{"compound": "ZnCoTe₂O₆", "space_group": "P2₁/c, #14", "method": "PBEsol", "polycrystalline longitudinal elastic wave velocity vl [km s⁻¹]": 5.164, "transverse sound velocity vt of the polycrystalline aggregate [km s⁻¹]": 2.759, "Debye temperature (elastic) [K]": 404.3}
{"compound": "tetragonal Heusler MnRh₂Sb", "method": "PBEsol", "polycrystalline longitudinal elastic wave velocity vl [km s⁻¹]": 5.298, "transverse sound velocity vt of the polycrystalline aggregate [km s⁻¹]": 2.674, "Debye temperature (elastic) [K]": 363.0}
{"compound": "Rb₃TeF", "space_group": "Pm-3m, #221", "method": "B3PW91", "polycrystalline longitudinal elastic wave velocity vl [km s⁻¹]": 2.941, "transverse sound velocity vt of the polycrystalline aggregate [km s⁻¹]": 1.734, "Debye temperature (elastic) [K]": 175.2}
{"compound": "In2Al3P5", "space_group": "C2", "method": "PBEsol", "polycrystalline longitudinal elastic wave velocity vl [km s⁻¹]": 6.160, "transverse sound velocity vt of the polycrystalline aggregate [km s⁻¹]": 3.389, "Debye temperature (elastic) [K]": 400.0}
{"compound": "Li2BaSiSTe2Se", "space_group": "Cm", "method": "PBEsol", "polycrystalline longitudinal elastic wave velocity vl [km s⁻¹]": 3.371, "transverse sound velocity vt of the polycrystalline aggregate [km s⁻¹]": 1.825, "Debye temperature (elastic) [K]": 204.1}
{"compound": "AlGa₄NP₄", "space_group": "P1, #1", "method": "GFN1-xTB (tight binding)", "polycrystalline longitudinal elastic wave velocity vl [km s⁻¹]": 5.851, "transverse sound velocity vt of the polycrystalline aggregate [km s⁻¹]": 3.316, "Debye temperature (elastic) [K]": 403.7}
{"compound": "Al3Ga5P2Sb6", "space_group": "Pm", "method": "PET-OMat-S (machine-learned potential)", "polycrystalline longitudinal elastic wave velocity vl [km s⁻¹]": 4.459, "transverse sound velocity vt of the polycrystalline aggregate [km s⁻¹]": 2.561, "Debye temperature (elastic) [K]": 279.9}
{"compound": "cubic SrSnO₃", "method": "r²SCAN", "polycrystalline longitudinal elastic wave velocity vl [km s⁻¹]": 6.923, "transverse sound velocity vt of the polycrystalline aggregate [km s⁻¹]": 4.007, "Debye temperature (elastic) [K]": 556.8}
{"compound": "Al₃BAs₂P₂", "space_group": "Cm, #8", "method": "PET-MAD-S 1.6 (machine-learned potential)", "polycrystalline longitudinal elastic wave velocity vl [km s⁻¹]": 6.990, "transverse sound velocity vt of the polycrystalline aggregate [km s⁻¹]": 4.154, "Debye temperature (elastic) [K]": 510.3}
{"compound": "Cr₃Ru", "space_group": "P4/mmm, #123", "method": "PBEsol", "polycrystalline longitudinal elastic wave velocity vl [km s⁻¹]": 7.049, "transverse sound velocity vt of the polycrystalline aggregate [km s⁻¹]": 3.776, "Debye temperature (elastic) [K]": 551.3}
{"compound": "Ni₅Au", "space_group": "Cmmm, #65", "method": "PBEsol", "polycrystalline longitudinal elastic wave velocity vl [km s⁻¹]": 5.287, "transverse sound velocity vt of the polycrystalline aggregate [km s⁻¹]": 2.686, "Debye temperature (elastic) [K]": 396.8}
{"compound": "In₃S₄", "space_group": "Fd-3m, #227", "method": "PET-MAD-S 1.6 (machine-learned potential)", "polycrystalline longitudinal elastic wave velocity vl [km s⁻¹]": 4.247, "transverse sound velocity vt of the polycrystalline aggregate [km s⁻¹]": 1.902, "Debye temperature (elastic) [K]": 221.1}
{"compound": "ScIr2Co", "space_group": "C2/m", "method": "PBEsol", "polycrystalline longitudinal elastic wave velocity vl [km s⁻¹]": 5.132, "transverse sound velocity vt of the polycrystalline aggregate [km s⁻¹]": 2.755, "Debye temperature (elastic) [K]": 380.8}
{"compound": "ordered Mo₀.₅W₀.₅Rh₃Al₂", "space_group": "I4/mmm, #139", "method": "PBEsol", "polycrystalline longitudinal elastic wave velocity vl [km s⁻¹]": 6.430, "transverse sound velocity vt of the polycrystalline aggregate [km s⁻¹]": 3.646, "Debye temperature (elastic) [K]": 506.7}
{"compound": "Mn₃CoIr₂Si₆", "space_group": "C2/m, #12", "method": "PBEsol", "polycrystalline longitudinal elastic wave velocity vl [km s⁻¹]": 6.388, "transverse sound velocity vt of the polycrystalline aggregate [km s⁻¹]": 3.187, "Debye temperature (elastic) [K]": 473.2}
{"compound": "ordered Al₀.₅In₀.₂₅Ga₀.₂₅P₀.₇₅Sb₀.₂₅", "space_group": "Amm2, #38", "method": "r²SCAN", "polycrystalline longitudinal elastic wave velocity vl [km s⁻¹]": 5.715, "transverse sound velocity vt of the polycrystalline aggregate [km s⁻¹]": 3.249, "Debye temperature (elastic) [K]": 374.2}
{"compound": "ZrSe₂", "space_group": "Fd-3m, #227", "method": "PBEsol", "polycrystalline longitudinal elastic wave velocity vl [km s⁻¹]": 3.508, "transverse sound velocity vt of the polycrystalline aggregate [km s⁻¹]": 2.052, "Debye temperature (elastic) [K]": 231.9}
{"compound": "TiTaWAl", "space_group": "F-43m, #216", "method": "PET-OMat-S (machine-learned potential)", "polycrystalline longitudinal elastic wave velocity vl [km s⁻¹]": 4.716, "transverse sound velocity vt of the polycrystalline aggregate [km s⁻¹]": 2.167, "Debye temperature (elastic) [K]": 285.1}
{"compound": "V3Ni", "space_group": "Pm-3n", "method": "SevenNet-0 (machine-learned potential)", "polycrystalline longitudinal elastic wave velocity vl [km s⁻¹]": 5.595, "transverse sound velocity vt of the polycrystalline aggregate [km s⁻¹]": 2.475, "Debye temperature (elastic) [K]": 355.4}
{"compound": "half-Heusler LiMgAs", "method": "HSE06", "polycrystalline longitudinal elastic wave velocity vl [km s⁻¹]": 5.870, "transverse sound velocity vt of the polycrystalline aggregate [km s⁻¹]": 3.637, "Debye temperature (elastic) [K]": 443.8}
{"compound": "ordered ScPt₂Si₀.₅Ge₀.₅", "space_group": "Amm2, #38", "method": "HSE06", "polycrystalline longitudinal elastic wave velocity vl [km s⁻¹]": 4.775, "transverse sound velocity vt of the polycrystalline aggregate [km s⁻¹]": 2.473, "Debye temperature (elastic) [K]": 325.9}
{"compound": "Cs2Rb2AgAuP2", "space_group": "C2", "method": "PBEsol", "polycrystalline longitudinal elastic wave velocity vl [km s⁻¹]": 2.461, "transverse sound velocity vt of the polycrystalline aggregate [km s⁻¹]": 1.240, "Debye temperature (elastic) [K]": 130.7}
{"compound": "MgPd₂Cu", "space_group": "Fm-3m, #225", "method": "MACE-MPA-0 (machine-learned potential)", "polycrystalline longitudinal elastic wave velocity vl [km s⁻¹]": 4.358, "transverse sound velocity vt of the polycrystalline aggregate [km s⁻¹]": 2.000, "Debye temperature (elastic) [K]": 273.7}
{"compound": "RuRhCo", "space_group": "I4mm, #107", "method": "PBEsol", "polycrystalline longitudinal elastic wave velocity vl [km s⁻¹]": 6.577, "transverse sound velocity vt of the polycrystalline aggregate [km s⁻¹]": 3.803, "Debye temperature (elastic) [K]": 543.2}